Simulation summary

DFT-PBEsol gives the (001) surface of NaO4I in C2/c (8.8 Å film) a surface energy per unit area of 0.19 J/m2.
DFT-PBEsol gives the (10-10) surface plane of PtTe in P6₃/mmc (film 3.7 angstroms in thickness) a surface energy per unit area of 0.41 J/m2.
DFT-PBEsol gives the (0001) surface plane of Cu₃Pd₃Cr in P6₃/m (film 11.0 angstroms in thickness) (remark: not the ground state) a workfunction of 4.98 eV.
DFT-HSE06 predicts that the (010) surface plane of AlBN₂ in Pc (film 16.9 angstroms in thickness) has a surface energy per unit area of 2.35 J/m2.